First-principles data

crystal  symmetry  method  solar absorptance αs (opaque) [%]  fraction of daylight transmitted by a 10-nm-thick film [%]  spectral width of the hyperbolic regime [eV]  average interband dielectric loss factor ε″ over the 800–2500 nm band
triclinic AlGe  P1̄  r2SCAN  48  15  0.00  15
rhombohedral EuH₆Pt  R3̄m  r2SCAN  83  88  0.00  3.2